monoclinic hafnium oxide, point defect Co$_{\mathrm{Hf}}$, charge +2, spin 3/2, about C1 symmetry, nucleus: Co with 6 O at 1.84 to 1.97 Å, part of the defect and with the most spin / HSE06 (remark: not checked against measurements; a lower, rearranged state exists; the ground state is unsure) / quadrupole coupling eQVzz/h of ⁵⁹Co -151 MHz / field-gradient asymmetry η 0.09
wurtzite GaN in P63mc, interstitial Co, charge +2, spin 3/2, about C3v symmetry, nucleus: Co with 3 N at 2.04 Å and 6 Ga at 2.32 to 2.58 Å, part of the defect and with the most spin / HSE06 (remark: not checked against measurements) / quadrupole coupling eQVzz/h of ⁵⁹Co 103 MHz / field-gradient asymmetry η 0.00
wurtzite zinc oxide, point defect Co$_{\mathrm{Zn}}$, charge 0, spin 3/2, about C3v symmetry, nucleus: Co with 4 O at 1.97 to 1.99 Å, part of the defect and with the most spin / PBEsol on HSE06 geometries (remark: not checked against measurements; not a gapped ground state in this method) / quadrupole coupling eQVzz/h of ⁵⁹Co -5.09 MHz
InGaZnO4 in P2/m, Co on Ga's site, Ga and Zn ordered in rows, charge 0, spin 2, about Cs symmetry, nucleus: Co with 5 O at 1.87 to 2.16 Å, part of the defect and with the most spin / HSE06 (remark: not checked against measurements) / quadrupole coupling eQVzz/h of ⁵⁹Co 181 MHz / field-gradient asymmetry η 0.62